orthorhombic LaBi₅ in #65 by r2SCAN+rVV10 → Fermi-level DOS projected onto La 5d orbitals (per eV per La atom) 0.41, Fermi-level DOS projected onto La 4f orbitals (per eV per La atom) 0.18, Fermi-level DOS projected onto Bi 6s orbitals (per eV per Bi atom) 0.028, Fermi-level DOS projected onto Bi 6p orbitals (per eV per Bi atom) 0.45
La6As2PTe3 in C2/m by r2SCAN+rVV10 → Fermi-level DOS projected onto La 5d orbitals (per eV per La atom) 0.66, Fermi-level DOS projected onto La 4f orbitals (per eV per La atom) 0.094, Fermi-level DOS projected onto As 4s orbitals (per eV per As atom) 0.002, Fermi-level DOS projected onto As 4p orbitals (per eV per As atom) 0.063, Fermi-level DOS projected onto P 3p orbitals (per eV per P atom) 0.049, Fermi-level DOS projected onto Te 5s orbitals (per eV per Te atom) 0.002